Task: estimate the DFT (LDA) result for tetragonal NiPtFeMn in P4mm (at 12 GPa) (remark: not the ground state; doubtful: the cell's symmetry or starting geometry may have kept it from a lower structure).
Answer: density of states N(E) averaged over approximately E$_F$ ± 0.2 eV 1.286 states/eV per atom, ⟨v$_F$⟩ 2.229 10⁵ m/s, spin polarization ratio near the Fermi energy 11.71 % and maximum local spin moment 1.988 μB

Q: What does r2SCAN+rVV10 give for monoclinic Cu$_{11}$Ru in C2/m?
A: The density of states N(E) averaged over approximately E$_F$ ± 0.4 eV is 0.443 states/eV per atom.

Q: What does DFT-PBEsol give for rhombohedral CuRb$_4$CsSb$_2$ in R$\bar{3}$m (+0.75% shear strain between [0001] and [1-100])?
A: The theoretical E$_g$ (direct) is 1.157 eV.

Q: What does MGGAC give for orthorhombic SnAg$_2$MgS$_4$ in I222?
A: The harmonic average of the effective mass of holes over crystal directions is 0.617 mₑ.